DFT results

CrMoF6 in Fm-3m
functional: PBE
density: 3.49 g/cm³
cohesive energy: 4.60 eV/atom

rhombohedral KBBF (KBe$_2$(BO$_3$)F$_2$) in R32
functional: r²SCAN+rVV10
density: 2.54 g/cm³
energy above competing phases: -22 meV/atom
cohesive energy: 5.89 eV/atom
measured: density = 2.4 g/cm³ (single crystal)

orthorhombic MgAl$_7$P$_7$Te in Pmc2$_1$
functional: r²SCAN
density: 2.65 g/cm³
energy above competing phases: 50 meV/atom
cohesive energy: 4.04 eV/atom

hexagonal tantalum carbide (TaC) in P6$_3$/mmc
functional: PBE
density: 13.57 g/cm³
energy above competing phases: 348 meV/atom
cohesive energy: 8.24 eV/atom
states at Fermi level: 0.41 per eV per atom
measured: TaC (B1, Fm-3m): cohesive energy = 1635 kJ/mol; TaC (cubic, Fm-3m): density = 14.65 g/cm³ (single crystal, 298 K)

tetragonal NpSbTe in P4/nmm
functional: r²SCAN+rVV10
density: 9.32 g/cm³

tetragonal LiCrS$_2$ in I4$_1$/amd
functional: PBE
density: 3.23 g/cm³
energy above competing phases: 132 meV/atom
cohesive energy: 3.85 eV/atom
measured: LiCrS2 (ordered NiAs type, P-3m1): density = 3.26 g/cm³ (X-ray density, X-ray diffraction)

orthorhombic niobium triiodide (NbI$_3$) in Pmmn
functional: r²SCAN+D4
density: 5.29 g/cm³
energy above competing phases: 13 meV/atom
states at Fermi level: 0.00 per eV per atom

tetragonal ZrVFe$_4$Sn$_2$ in P4/mmm
functional: LDA
density: 9.37 g/cm³
states at Fermi level: 0.52 per eV per atom